Relaxed structures from a DFT study of interstitial He at the Si core of the 90° Shockley partial in SiC (F-43m)

They can include metastable forms and reference structures, such as a clean host or a free molecule. Learned potentials proposed many of the starting structures, and made any amorphous part.

The defect in the dipole's cell (C288HeSi288, charge -2), relaxed in r2SCAN:
577
Lattice="15.0888 -15.1411 0.0158 16.9147 15.1411 -0.0209 0 0 12.3218" pbc="T T T"
C 12.051 -10.417 0.011
Si 13.832 -9.776 0.01
C 8.442 -7.884 0.02
C 13.819 -7.885 0.007
Si 15.603 -7.251 0.006
Si 10.239 -7.243 0.007
C 15.641 -5.366 0.006
C 20.922 -5.38 0.005
Si 22.693 -4.784 0.022
Si 6.603 -4.698 0.016
Si 12.093 -4.716 0.004
Si 17.426 -4.73 0.003
C 22.749 -2.899 0.024
C 27.842 -2.919 0.008
C 6.526 -2.805 0.014
C 12.203 -2.828 0.005
C 17.536 -2.845 0.001
Si 2.87 -2.197 0.014
Si 14.039 -2.2 0.004
C 2.611 -0.308 0.032
C 14.305 -0.316 0.005
Si 0.807 0.322 0.004
Si 6.053 0.36 0.013
C 16.286 2.213 -0.002
C 27.264 2.157 0.006
Si 18.085 2.842 -0.005
Si 29.039 2.831 -0.005
Si 12.832 2.894 -0.002
C 18.158 4.736 0.001
C 23.549 4.683 0.03
C 12.87 4.762 0.005
Si 25.349 5.332 0.007
Si 14.635 5.373 0.002
Si 19.952 5.355 0.006
C 9.338 7.24 -0.004
C 14.637 7.254 0.006
C 19.968 7.256 0.004
Si 11.103 7.849 0.019
Si 16.402 7.885 0.001
Si 21.757 7.888 0.009
C 11.079 9.713 0.047
C 16.362 9.774 -0.003
C 21.731 9.791 -0.001
Si 12.825 10.352 0.006
Si 18.126 10.408 -0.005
C 18.026 12.298 -0.013
Si 14.466 12.906 -0.016
Si 10.926 0.492 0.135
Si 23.538 2.758 0.066
Si 24.517 -2.324 0.171
C 25.055 -0.499 0.606
Si 8.824 0.5 1.155
C 26.589 -0.495 1.317
C 13.049 -12.936 1.547
C 14.735 -10.407 1.549
C 20.029 -10.366 1.528
Si 16.502 -9.769 1.547
C 11.128 -7.89 1.549
C 16.487 -7.885 1.545
C 21.773 -7.881 1.536
Si 23.543 -7.293 1.549
Si 18.256 -7.246 1.543
C 12.965 -5.356 1.549
C 18.287 -5.368 1.543
Si 9.369 -4.664 1.513
Si 14.77 -4.728 1.546
Si 20.059 -4.749 1.545
C 20.146 -2.868 1.539
C 14.882 -2.84 1.549
C 9.411 -2.737 1.452
Si 11.344 -2.152 1.526
Si 16.695 -2.203 1.541
C 22.171 -0.38 1.491
C 16.944 -0.318 1.526
Si 18.762 0.313 1.497
Si 30.17 0.312 1.512
C 3.259 2.229 1.532
C 13.655 2.22 1.54
C 18.966 2.203 1.529
C 8.452 2.316 1.46
Si 15.434 2.847 1.54
Si 20.794 2.806 1.534
Si 4.982 2.906 1.514
Si 10.206 2.943 1.522
C 15.501 4.737 1.542
C 20.85 4.713 1.544
C 26.242 4.666 1.541
C 10.221 4.794 1.536
Si 6.695 5.404 1.504
Si 11.993 5.377 1.544
Si 17.28 5.367 1.541
C 17.293 7.261 1.542
Si 13.749 7.87 1.547
Si 19.073 7.89 1.542
C 13.712 9.748 1.549
C 19.041 9.789 1.537
Si 15.461 10.393 1.537
Si 20.822 10.431 1.537
C 15.367 12.28 1.525
Si 17.106 12.93 1.525
C 16.884 14.821 1.519
Si 14.81 -12.294 1.55
Si 11.128 -9.803 1.553
Si 12.927 -7.253 1.55
Si 7.545 -7.232 1.561
C 23.538 -5.445 1.558
C 7.55 -5.299 1.552
Si 25.287 -4.839 1.625
C 3.823 -2.812 1.558
Si 21.917 -2.269 1.553
Si 26.961 -2.331 1.555
Si 5.612 -2.145 1.572
C 5.335 -0.256 1.61
C 11.766 -0.298 1.589
Si 3.48 0.344 1.562
Si 13.513 0.326 1.56
Si 26.263 2.729 1.554
Si 22.654 5.33 1.569
C 11.989 7.242 1.556
C 22.667 7.254 1.551
C 25.26 -2.996 1.715
C 24.382 2.109 1.657
Si 23.915 0.234 1.869
C 9.101 -0.277 2.885
Si 8.606 -2.105 3.021
C 29.275 -0.338 3.011
Si 21.336 0.271 3.02
Si 27.397 0.265 2.964
Si 7.581 2.95 3.008
C 7.579 4.804 3.038
C 15.712 -12.926 3.089
Si 17.463 -12.284 3.091
C 12.047 -10.424 3.09
C 17.393 -10.402 3.086
Si 13.83 -9.78 3.088
Si 19.147 -9.757 3.079
C 8.441 -7.884 3.099
C 13.82 -7.889 3.087
C 19.128 -7.887 3.082
Si 15.603 -7.254 3.085
Si 20.891 -7.27 3.079
Si 10.236 -7.23 3.086
C 15.642 -5.368 3.085
C 20.899 -5.415 3.084
C 10.258 -5.306 3.073
Si 22.663 -4.843 3.092
Si 12.081 -4.706 3.088
Si 17.426 -4.731 3.083
Si 6.654 -4.637 3.097
C 22.673 -3.018 3.089
C 27.845 -2.905 3.102
C 12.167 -2.808 3.096
C 17.534 -2.848 3.08
C 6.645 -2.669 3.096
Si 2.866 -2.197 3.09
Si 14.031 -2.192 3.09
Si 19.32 -2.22 3.077
C 2.621 -0.306 3.086
C 14.308 -0.312 3.11
C 19.548 -0.333 3.056
Si 0.82 0.323 3.07
Si 10.878 0.348 3.087
Si 16.112 0.32 3.085
C 11.021 2.239 3.057
C 16.293 2.212 3.077
C 21.66 2.16 3.097
C 27.24 2.162 3.066
C 5.822 2.354 3.065
Si 18.092 2.841 3.073
Si 29.027 2.82 3.061
Si 12.799 2.851 3.075
C 12.851 4.735 3.083
C 18.164 4.737 3.079
C 23.547 4.683 3.13
Si 25.349 5.329 3.088
Si 9.344 5.398 3.071
Si 14.625 5.36 3.082
Si 19.96 5.359 3.083
C 14.631 7.244 3.085
C 9.337 7.252 3.081
C 19.978 7.267 3.081
Si 11.107 7.845 3.102
Si 16.399 7.881 3.081
Si 21.772 7.905 3.087
C 11.088 9.698 3.129
C 16.359 9.771 3.078
C 21.762 9.831 3.078
Si 12.824 10.356 3.094
Si 18.124 10.406 3.075
C 18.023 12.296 3.066
Si 14.461 12.915 3.056
Si 6.017 0.503 3.209
Si 23.528 2.76 3.186
Si 24.352 -2.347 3.268
C 23.846 -0.515 3.731
Si 8.115 0.517 4.234
C 22.305 -0.5 4.404
C 26.732 -0.382 4.549
C 8.441 2.327 4.541
C 13.034 -12.94 4.623
Si 14.804 -12.299 4.628
C 14.731 -10.41 4.629
C 20.028 -10.362 4.629
Si 11.145 -9.78 4.631
Si 16.5 -9.771 4.626
C 11.137 -7.875 4.626
C 16.484 -7.888 4.626
C 21.775 -7.879 4.62
Si 18.253 -7.25 4.623
Si 23.544 -7.283 4.636
Si 7.543 -7.231 4.641
Si 12.931 -7.247 4.625
C 12.969 -5.355 4.623
C 18.283 -5.375 4.624
C 23.541 -5.428 4.644
C 7.549 -5.299 4.637
Si 20.054 -4.762 4.622
Si 9.367 -4.667 4.623
Si 14.772 -4.729 4.626
C 20.132 -2.89 4.621
C 3.804 -2.829 4.626
C 14.886 -2.844 4.624
C 9.408 -2.738 4.615
Si 21.9 -2.325 4.612
Si 26.955 -2.273 4.632
Si 16.697 -2.203 4.62
Si 5.575 -2.144 4.632
C 16.946 -0.318 4.621
Si 3.417 0.336 4.645
Si 13.452 0.338 4.642
Si 18.743 0.317 4.604
Si 30.148 0.309 4.57
C 3.252 2.23 4.621
C 13.646 2.222 4.619
C 18.954 2.208 4.617
Si 15.433 2.845 4.616
Si 20.775 2.821 4.622
Si 26.333 2.808 4.638
Si 4.978 2.912 4.617
Si 10.202 2.902 4.594
C 15.499 4.736 4.621
C 20.843 4.723 4.628
C 26.277 4.711 4.623
C 10.218 4.768 4.607
Si 22.647 5.342 4.65
Si 6.698 5.402 4.591
Si 11.989 5.368 4.625
Si 17.28 5.364 4.619
C 11.987 7.235 4.638
C 17.292 7.257 4.62
C 22.665 7.261 4.632
Si 13.749 7.864 4.627
Si 19.072 7.886 4.621
C 13.715 9.74 4.628
C 19.037 9.782 4.615
Si 15.461 10.394 4.616
Si 20.815 10.422 4.617
C 15.365 12.285 4.602
Si 17.105 12.931 4.602
C 16.883 14.824 4.582
Si 25.296 -4.827 4.684
C 25.275 -2.976 4.74
Si 11.304 -2.154 4.652
C 5.164 -0.28 4.676
C 11.588 -0.269 4.689
C 24.554 2.142 4.742
Si 24.984 0.26 4.954
C 7.848 -0.265 5.934
Si 21.509 0.262 6.05
Si 8.333 -2.136 6.077
C 19.638 -0.336 6.102
C 29.358 -0.34 6.126
Si 27.563 0.264 6.082
C 21.691 2.161 6.138
C 5.874 2.259 6.143
C 11.083 2.349 6.149
Si 7.592 2.934 6.097
C 7.579 4.791 6.125
Si 9.347 5.387 6.146
C 18.023 12.297 6.146
Si 14.466 12.906 6.144
C 15.705 -12.927 6.17
Si 17.454 -12.282 6.171
C 12.051 -10.416 6.172
C 17.391 -10.397 6.167
Si 13.832 -9.776 6.171
Si 19.144 -9.74 6.161
C 8.441 -7.881 6.18
C 13.819 -7.885 6.168
C 19.133 -7.869 6.163
Si 15.603 -7.251 6.167
Si 20.901 -7.251 6.161
Si 10.238 -7.24 6.167
C 15.641 -5.366 6.167
C 20.923 -5.38 6.166
C 10.27 -5.329 6.154
Si 22.694 -4.784 6.183
Si 6.602 -4.692 6.177
Si 12.091 -4.714 6.164
Si 17.426 -4.73 6.164
C 22.749 -2.899 6.185
C 27.842 -2.918 6.168
C 6.522 -2.796 6.175
C 12.197 -2.825 6.162
C 17.536 -2.845 6.162
Si 2.864 -2.196 6.17
Si 14.037 -2.199 6.163
Si 19.331 -2.217 6.152
C 2.605 -0.309 6.188
C 14.303 -0.315 6.162
Si 0.804 0.321 6.163
Si 16.101 0.323 6.151
Si 6.05 0.365 6.171
C 16.286 2.213 6.158
C 27.264 2.157 6.167
Si 18.085 2.842 6.155
Si 23.539 2.758 6.227
Si 29.039 2.831 6.155
Si 12.837 2.898 6.159
C 18.159 4.736 6.162
C 23.549 4.684 6.191
C 12.872 4.765 6.165
Si 25.349 5.334 6.167
Si 14.636 5.375 6.163
Si 19.952 5.355 6.166
C 9.339 7.242 6.157
C 14.638 7.255 6.167
C 19.968 7.256 6.164
Si 11.104 7.85 6.18
Si 16.402 7.885 6.161
Si 21.758 7.889 6.17
C 11.079 9.713 6.208
C 16.361 9.774 6.157
C 21.73 9.792 6.16
Si 12.825 10.353 6.167
Si 18.125 10.407 6.154
Si 24.517 -2.323 6.332
Si 10.943 0.5 6.292
C 25.055 -0.499 6.767
Si 8.863 0.521 7.304
C 26.589 -0.495 7.478
C 9.408 -2.732 7.613
C 8.459 2.323 7.62
C 13.048 -12.936 7.708
Si 14.81 -12.294 7.711
C 14.735 -10.407 7.71
C 20.028 -10.367 7.69
Si 11.127 -9.802 7.713
Si 16.502 -9.768 7.708
C 11.127 -7.888 7.709
C 16.487 -7.885 7.706
C 21.773 -7.882 7.697
Si 12.926 -7.252 7.711
Si 23.543 -7.293 7.71
Si 7.543 -7.23 7.722
Si 18.256 -7.246 7.704
C 12.964 -5.355 7.709
C 18.287 -5.368 7.704
C 23.538 -5.445 7.719
C 7.546 -5.298 7.714
Si 9.366 -4.662 7.673
Si 14.769 -4.728 7.706
Si 20.059 -4.749 7.706
C 20.146 -2.868 7.7
C 3.799 -2.824 7.719
C 14.88 -2.839 7.708
Si 21.917 -2.269 7.714
Si 26.961 -2.331 7.716
Si 5.568 -2.169 7.74
Si 16.694 -2.202 7.701
Si 11.345 -2.149 7.687
C 22.171 -0.38 7.651
C 16.942 -0.317 7.686
Si 3.467 0.344 7.72
Si 13.518 0.327 7.721
Si 18.762 0.313 7.658
Si 30.169 0.312 7.673
C 3.255 2.231 7.692
C 13.657 2.221 7.701
C 18.966 2.203 7.689
Si 26.263 2.729 7.715
Si 15.435 2.848 7.701
Si 20.794 2.806 7.694
Si 4.979 2.905 7.675
Si 10.213 2.948 7.684
C 15.501 4.737 7.703
C 20.849 4.712 7.705
C 26.242 4.666 7.701
C 10.224 4.797 7.697
Si 22.654 5.33 7.73
Si 6.696 5.403 7.666
Si 11.995 5.379 7.705
Si 17.28 5.366 7.702
C 11.99 7.243 7.717
C 17.291 7.259 7.702
C 22.666 7.253 7.712
Si 13.749 7.87 7.708
Si 19.071 7.887 7.703
C 13.712 9.748 7.71
C 19.035 9.784 7.698
Si 15.461 10.393 7.698
Si 20.814 10.421 7.7
C 15.366 12.279 7.686
Si 17.104 12.929 7.685
C 16.883 14.821 7.679
Si 25.287 -4.839 7.786
C 5.297 -0.257 7.766
C 11.774 -0.297 7.75
C 24.382 2.109 7.818
C 25.26 -2.996 7.876
He 7.343 -1.037 7.902
Si 23.915 0.234 8.03
C 9.133 -0.274 9.058
Si 27.397 0.265 9.125
C 17.392 -10.402 9.247
Si 13.83 -9.78 9.249
Si 19.146 -9.758 9.241
C 13.819 -7.889 9.248
C 19.127 -7.887 9.243
Si 15.602 -7.253 9.246
Si 20.89 -7.271 9.24
Si 10.236 -7.23 9.247
C 15.641 -5.367 9.245
C 20.899 -5.415 9.245
C 10.257 -5.305 9.234
Si 12.081 -4.705 9.249
Si 17.426 -4.73 9.243
C 17.534 -2.848 9.241
Si 19.319 -2.22 9.238
Si 8.637 -2.126 9.214
C 2.615 -0.307 9.249
C 19.548 -0.333 9.217
C 29.275 -0.338 9.172
Si 0.817 0.323 9.233
Si 16.113 0.32 9.247
Si 21.336 0.271 9.18
C 11.026 2.241 9.22
C 16.293 2.212 9.239
C 27.239 2.162 9.226
C 5.822 2.352 9.226
Si 18.091 2.84 9.235
Si 29.027 2.82 9.222
Si 7.582 2.945 9.17
Si 12.802 2.853 9.237
C 12.852 4.736 9.244
C 18.163 4.736 9.24
C 7.58 4.8 9.2
Si 25.349 5.329 9.249
Si 9.344 5.397 9.233
Si 14.625 5.361 9.243
Si 19.958 5.357 9.244
C 14.63 7.244 9.246
C 9.337 7.251 9.242
C 19.976 7.263 9.242
Si 16.398 7.88 9.242
Si 21.769 7.9 9.248
C 16.357 9.769 9.239
C 21.755 9.821 9.24
Si 18.121 10.403 9.237
C 18.017 12.294 9.228
Si 14.461 12.915 9.218
C 15.711 -12.927 9.25
Si 17.461 -12.284 9.252
C 12.047 -10.423 9.251
C 8.441 -7.885 9.259
Si 22.663 -4.844 9.253
Si 6.646 -4.645 9.266
C 22.673 -3.018 9.25
C 27.845 -2.905 9.264
C 12.168 -2.807 9.258
C 6.624 -2.703 9.276
Si 2.856 -2.199 9.255
Si 14.031 -2.191 9.252
C 14.31 -0.312 9.273
Si 10.891 0.349 9.257
C 21.66 2.159 9.258
Si 23.528 2.76 9.347
C 23.547 4.683 9.291
Si 11.107 7.845 9.263
C 11.088 9.698 9.29
Si 12.824 10.356 9.255
Si 24.352 -2.347 9.429
Si 5.997 0.501 9.373
C 23.846 -0.515 9.892
Si 8.116 0.502 10.395
C 22.305 -0.5 10.565
C 26.732 -0.382 10.71
Si 30.148 0.309 10.732
C 8.438 2.316 10.704
C 16.884 14.823 10.746
C 13.034 -12.94 10.784
Si 14.804 -12.299 10.789
C 14.731 -10.411 10.79
C 20.027 -10.363 10.79
Si 11.145 -9.78 10.792
Si 16.499 -9.771 10.787
C 11.137 -7.876 10.786
C 16.484 -7.888 10.787
C 21.775 -7.88 10.78
Si 18.253 -7.251 10.783
Si 23.544 -7.283 10.798
Si 7.544 -7.235 10.803
Si 12.931 -7.247 10.786
C 12.969 -5.355 10.784
C 18.282 -5.375 10.785
C 23.54 -5.429 10.805
C 7.55 -5.307 10.801
Si 20.053 -4.762 10.783
Si 25.296 -4.828 10.845
Si 9.369 -4.673 10.789
Si 14.772 -4.729 10.787
C 20.132 -2.89 10.781
C 3.799 -2.833 10.789
C 14.887 -2.844 10.785
C 9.419 -2.746 10.799
Si 21.899 -2.325 10.773
Si 26.955 -2.274 10.794
Si 5.572 -2.157 10.796
Si 11.312 -2.155 10.819
Si 16.697 -2.203 10.781
C 5.16 -0.286 10.843
C 16.946 -0.318 10.783
Si 3.415 0.334 10.807
Si 13.454 0.337 10.808
Si 18.743 0.316 10.765
C 3.252 2.228 10.781
C 13.646 2.221 10.781
C 18.954 2.207 10.778
Si 15.433 2.844 10.778
Si 20.775 2.821 10.783
Si 26.333 2.808 10.799
Si 4.978 2.911 10.779
Si 10.2 2.897 10.756
C 15.499 4.735 10.782
C 20.842 4.722 10.789
C 26.277 4.71 10.784
C 10.216 4.765 10.768
Si 22.647 5.341 10.811
Si 6.698 5.4 10.752
Si 11.988 5.366 10.786
Si 17.279 5.363 10.781
C 11.987 7.234 10.799
C 17.29 7.256 10.782
C 22.664 7.259 10.793
Si 13.748 7.863 10.788
Si 19.07 7.884 10.782
C 13.714 9.74 10.789
C 19.034 9.78 10.777
Si 15.46 10.394 10.778
Si 20.812 10.418 10.778
C 15.365 12.285 10.765
Si 17.104 12.93 10.765
C 25.275 -2.976 10.902
C 11.596 -0.27 10.858
C 24.554 2.141 10.903
Si 24.984 0.26 11.115
C 7.826 -0.285 12.113
Si 21.509 0.262 12.211
Si 27.563 0.264 12.243
C 15.706 -12.927 12.331
Si 17.456 -12.284 12.332
C 17.392 -10.398 12.328
Si 19.144 -9.74 12.322
C 19.133 -7.869 12.323
Si 20.901 -7.251 12.321
C 10.272 -5.334 12.317
Si 19.331 -2.217 12.313
Si 8.325 -2.14 12.261
C 19.638 -0.336 12.264
C 29.357 -0.341 12.288
Si 16.102 0.323 12.314
C 21.691 2.16 12.299
C 5.873 2.256 12.303
C 11.076 2.342 12.312
Si 7.59 2.931 12.258
C 7.578 4.788 12.286
Si 9.345 5.385 12.307
